{"formula": "Ca2H4Pd(100) surface", "sg": "I4/mmm", "case": "7.0 Å thick film", "xc": "vdW-DF-cx", "remark": "doubtful: it includes the strain energy of another functional's geometry", "specific surface energy [J/m²]": 1.08}
{"formula": "AlFeMnNb(110) surface", "sg": "F-43m", "case": "6.2 Å thick film", "xc": "LDA", "remark": "doubtful: it includes the strain energy of another functional's geometry", "specific surface energy [J/m²]": 2.77}
{"formula": "3C-SiC", "sg": "F-43m", "case": "W substituting for Si, 1 in 27", "xc": "DD-PBE0", "calculated largest energy gap near the Fermi level [eV]": 1.298, "total magnetic moment per cell [Bohr magnetons]": 1.987, "max. atomic spin moment m_s [Bohr magnetons]": 1.134, "lab value": "undoped SiC (3C, F-43m): band gap 2.39 eV"}
{"formula": "BGa2N2P", "sg": "Imm2", "xc": "SevenNet-0 (machine-learned potential)", "compression modulus [GPa]": 108}
{"formula": "NiCu2Sn4", "sg": "C2/m", "case": "(010) surface, 4.1 Å film", "xc": "HSE06", "density of electronic states g(E) within roughly 0.2 eV on either side of the Fermi level [states/eV per atom]": 0.383}
{"formula": "BaSn2Zn", "sg": "C2/c", "case": "Au_Zn center, 1 out of 8", "xc": "r²SCAN", "cell length a [Å]": 5.010, "cell parameter along the b axis [Å]": 19.49, "c-axis lattice parameter [Å]": 4.776, "mean dopant–neighbour distance over the 5 closest atoms [Å]": 2.800, "relative change in mean atomic volume [%]": 0.054}
{"formula": "Br5ClRb2W", "sg": "I4mm", "xc": "PBEsol", "compression modulus [GPa]": 14}
{"formula": "Ga2YZn", "sg": "P4/mmm", "case": "neutral Zn_Ga center, simulation box of 32 atoms", "xc": "LDA", "density of electronic states g(E) within roughly 0.4 eV on either side of the Fermi level [states/eV per atom]": 0.379}